{"formula": "Na2SrGeBr6", "sg": "R3, no. 146", "xc": "PET-OMAD-S (machine-learned potential)", "bulk modulus [GPa]": 22}
{"formula": "strontium platinum oxide (SrPtO3)", "sg": "Cmcm, no. 63", "xc": "GAM", "bulk modulus [GPa]": 130}
{"formula": "Ta-Cu compound Ta2Cu", "sg": "I4/mcm, no. 140", "xc": "EAM (force field)", "bulk modulus [GPa]": 155}
{"formula": "Cd6S5Se", "sg": "P31m", "xc": "Stillinger-Weber (force field)", "bulk modulus [GPa]": 60}